First-principles data

- clean Co(0001) surface, surface Co atom (bonded to 9 Co, and to C of the adsorbate; level with the adsorbate-free surface's top heavy atom; one of 2 alike) beside reacted EtI (split into C2H5 (on Co) and I (on Co)), adsorbate coverage of 1.19 per nm²: r²SCAN ΔSCF on r²SCAN+rVV10 geometries (remark: its lab check passed, but had no case like this; its calibration, in a metal, may not carry over; other products may be lower; about the mean of a spin-split line) cobalt 2p3/2 electron binding energy below the Fermi level after calibration against a single experimental peak 778.37 eV
- clean Si-Co-Si trilayer-terminated CoSi2(111), surface Co atom (bonded to 7 Si, and to C of the adsorbate; 0.4 Å below the adsorbate-free surface's top heavy atom) beside reacted EtCOOH (split into C3H5O (on Co and Si) and OH (on Si)), adsorbate coverage of 0.91 per nm²: RPBE ΔSCF on r²SCAN+rVV10 geometries (remark: its lab check passed, but had no case like this; its calibration, in a metal, may not carry over; other products may be lower) cobalt 2p3/2 electron binding energy below the Fermi level after calibration against a single experimental peak 778.97 eV